First-principles data

Task: estimate the PBEsol result for YNb4TcRu4 (R-3m).
Answer: ω_log 13.8 meV, λL (clean limit) 79 nm, intrinsic coherence length ξ0 13 nm, superconducting gap variation over the Fermi surface 51 % and twice the first moment of the Eliashberg function α²F(ω) 300 meV²

Task: estimate the PBEsol result for ScNiGa5 (No. 123).
Answer: ω_log 16.3 meV, λL (clean limit) 40 nm, intrinsic coherence length ξ0 3112 nm and twice the first moment of the Eliashberg function α²F(ω) 150 meV²